First-principles data

Task: estimate the optB88-vdW//rev-vdW-DF2 result for adsorbed O atom on N-precovered Ru(0001), N precoverage 5.9 × 10¹⁴ cm⁻² (lateral cell area: 1.02 nm²) (remark: the same calculation in rev-vdW-DF2 missed its lab check on clean surfaces).
Answer: formation energy relative to H2O(g) and H2(g) 0.10 eV and adsorption energy difference from the bare surface (positive if weaker) 0.79 eV

Task: estimate the DFT (r2SCAN) result for the 11 non-hydroxyl O atoms (those within 4 Å of the defect) at interstitial H (charge +1; as a hydroxyl; nearest metals In at 2.5 Å, Ga at 2.6 Å, Ga at 2.7 Å, Zn at 2.7 Å and In at 3.0 Å) in amorphous InGaZnO4 (remark: not checked against measurements; a learned potential made the glass; without the cell's charged background, about 0.2 eV higher per unit of positive charge).
Answer: mean initial-state ΔEB(O 1s) relative to the same atoms with no defect 0.18 eV